Simulation summary

- (001)-oriented CuAu-I ordered In₀.₅Ga₀.₅As surface (space group P4̄m2): r2SCAN meta-GGA surface energy 0.77 J/m^2
- (101̄2)-oriented Ca₅Sb₃ surface (space group P6₃/mcm): r2SCAN meta-GGA surface energy 0.56 J/m^2
- (120)-oriented ordered AlSb₀.₅As₀.₅ surface (space group Pmn2₁): r²SCAN+rVV10 surface energy 0.74 J/m^2
- (311)-oriented La₆ZnSnN₂ surface (space group Fm3̄m): r2SCAN meta-GGA surface energy 1.00 J/m^2
- (102)-oriented Ti₂TaO₅N surface (space group I4₁md): r2SCAN meta-GGA surface energy 0.91 J/m^2
- (111)-oriented Ta₃MoNi₂ surface (space group Fmm2), non-spin-polarized: r2SCAN meta-GGA surface energy 2.95 J/m^2
- (111)-oriented CoRu surface (space group Pmma): RPBE surface energy 2.34 J/m^2
- (001)-oriented Ti₃AlSi₅ surface (space group Cmcm): r2SCAN meta-GGA surface energy 1.80 J/m^2